Calculated properties

r2SCAN on HSE06 geometries run on 3C-SiC (F-43m), B on C's site next to P on Si's site, 3C polytype, charge +1, spin 1/2, about Cs symmetry, nucleus: C with 4 Si at 1.89 Å, 6.16 Å from the atom with the most spin, mean of 2 alike (remark: probably depends on the cell's size) finished: site spin magnetisation (Voronoi-cell integration) = 0.022 electrons
r2SCAN on HSE06 geometries run on HfZrO4 (hafnium zirconate) (#7), silicon incorporated on the hafnium sublattice next to tungsten incorporated on the hafnium sublattice, polar orthorhombic phase, Hf and Zr in alternate (001) planes, charge 0, spin 1, about C1 symmetry, nucleus: Zr with 7 O at 2.11 to 2.30 Å, 3.36 Å from the atom with the most spin finished: site spin magnetisation (Voronoi-cell integration) = 0.013 electrons
HSE06 run on monoclinic HfO2 (P21/c), Te on O's site, charge -1, spin 1/2, on the O site with 3 Hf at a mean 2.08 Å, about C1 symmetry, nucleus: Hf with 7 O at 2.04 to 2.28 Å, 3.03 Å from the atom with the most spin finished: site spin magnetisation (Voronoi-cell integration) = 0.173 electrons, atomic s spin population ρs (PAW sphere) = 0.001 electrons, p-projected spin magnetization within the atom's PAW sphere = 0.003 electrons, d-projected spin magnetization within the atom's PAW sphere = 0.148 electrons
HSE06 run on rutile titanium(IV) oxide (#136), rhenium incorporated on the titanium sublattice, charge 0, spin 3/2, about D2h symmetry, nucleus: Ti with 6 O at 1.93 to 1.99 Å, 3.58 Å from the atom with the most spin, mean of 4 alike finished: site spin magnetisation (Voronoi-cell integration) = 0.025 electrons, atomic s spin population ρs (PAW sphere) = 0.001 electrons, p-projected spin magnetization within the atom's PAW sphere = 0.001 electrons, d-projected spin magnetization within the atom's PAW sphere = 0.025 electrons
r2SCAN on HSE06 geometries run on beta-trisilicon tetranitride (#176), selenium incorporated on the nitrogen sublattice, charge +2, spin 1/2, on the N site with 3 Si at a mean 1.73 Å, about C3h symmetry, nucleus: Si with 4 N at 1.72 to 1.74 Å, 4.4 Å from the atom with the most spin, mean of 6 alike finished: site spin magnetisation (Voronoi-cell integration) = 0.000 electrons
PBEsol on HSE06 geometries run on monoclinic gallium sesquioxide, fluorine incorporated on the oxygen sublattice next to titanium incorporated on the gallium sublattice, charge +1, spin 1/2, on the O site with 3 Ga at a mean 1.91 Å and the Ga site with 6 O at a mean 2.00 Å, about C1 symmetry, nucleus: F with 1 Ga at 1.93 Å and 1 Ti at 2.14 Å, part of the defect, 2.14 Å from the atom with the most spin finished: site spin magnetisation (Voronoi-cell integration) = 0.021 electrons
PBEsol on HSE06 geometries run on diamond-cubic germanium, substitutional indium atom next to a substitutional sulfur atom, at the measured lattice, charge 0, spin 1/2, about C3v symmetry, nucleus: Ge with 4 Ge at 2.45 Å, 7.93 Å from the atom with the most spin, mean of 6 alike (remark: the cell is far too small for this state; sensitive to the k-mesh) finished: site spin magnetisation (Voronoi-cell integration) = 0.009 electrons
r2SCAN on HSE06 geometries run on alpha-aluminum(III) oxide (#167), hafnium incorporated on the aluminum sublattice next to hafnium incorporated on the aluminum sublattice, charge +1, spin 1/2, about D3 symmetry, nucleus: Hf with 6 O at 2.01 to 2.15 Å, part of the defect and with the most spin, mean of 2 alike finished: site spin magnetisation (Voronoi-cell integration) = 0.335 electrons
r2SCAN on HSE06 geometries run on diamond cubic elemental silicon, substitutional tellurium atom next to a substitutional zinc atom, charge +1, spin 1/2, about Cs symmetry, nucleus: Si with 4 Si at 2.35 to 2.36 Å, 3.78 Å from the atom with the most spin, mean of 2 alike (remark: probably depends on the cell's size) finished: site spin magnetisation (Voronoi-cell integration) = 0.013 electrons
HSE06 run on zinc-blende gallium monophosphide, germanium incorporated on the phosphorus sublattice, charge 0, spin 1/2, about C1 symmetry, nucleus: P with 4 Ga at 2.36 to 2.38 Å, 3.89 Å from the atom with the most spin (remark: sensitive to the k-mesh) finished: site spin magnetisation (Voronoi-cell integration) = 0.056 electrons, atomic s spin population ρs (PAW sphere) = 0.002 electrons, p-projected spin magnetization within the atom's PAW sphere = 0.033 electrons, d-projected spin magnetization within the atom's PAW sphere = 0.001 electrons
HSE06 run on monoclinic zirconium(IV) oxide, niobium incorporated on the zirconium sublattice next to interstitial oxygen, charge -2, spin 1/2, about C1 symmetry, nucleus: Zr with 7 O at 2.05 to 2.38 Å, 3.42 Å from the atom with the most spin finished: site spin magnetisation (Voronoi-cell integration) = 0.004 electrons, atomic s spin population ρs (PAW sphere) = 0.001 electrons, d-projected spin magnetization within the atom's PAW sphere = 0.003 electrons
r2SCAN on HSE06 geometries run on zinc-blende SiGe, tin incorporated on the germanium sublattice next to hydrogen at an interstitial site, an ordered alloy, charge 0, spin 1/2, about C3v symmetry, nucleus: Si with 4 Ge at 2.40 Å, 6.14 Å from the atom with the most spin, mean of 3 alike (remark: this charge is never the stable one; sensitive to the k-mesh) finished: site spin magnetisation (Voronoi-cell integration) = 0.012 electrons